Computed values

At the r²SCAN level, monoclinic Ga₄TiO₈ [C2/m, #12] (remark: without LO-TO splitting) shows a highest-frequency Γ mode without LO–TO splitting of 805 1/cm.

At the r²SCAN level, rhombohedral BiSc(BO₃)₂ [R3̄, #148] (remark: without LO-TO splitting) shows a highest-frequency Γ mode without LO–TO splitting of 1241 1/cm.

At the r²SCAN level, cubic Mn₃Ni₂₀P₆ [Fm3̄m, #225] (remark: without LO-TO splitting) shows a highest-frequency Γ mode without LO–TO splitting of 464 1/cm.

According to r²SCAN, chalcopyrite MgSiP₂ (remark: without LO-TO splitting) has a highest-frequency Γ mode without LO–TO splitting of 481 1/cm.

According to r2SCAN+U, monoclinic ScTi₂O₅ [Cc, #9] (remark: without LO-TO splitting) has a highest-frequency Γ mode without LO–TO splitting of 725 1/cm.

At the r2SCAN+rVV10 level, orthorhombic LaI₃ [Cmcm, #63] (remark: without LO-TO splitting) shows a highest-frequency Γ mode without LO–TO splitting of 144 1/cm.

At the r2SCAN+rVV10 level, YTeO3(NO3) [Cmce] (remark: without LO-TO splitting) shows a highest-frequency Γ mode without LO–TO splitting of 1554 1/cm.

At the r2SCAN+rVV10 level, MgAl2Te2Se2 [P1] (remark: without LO-TO splitting) shows a highest-frequency Γ mode without LO–TO splitting of 365 1/cm.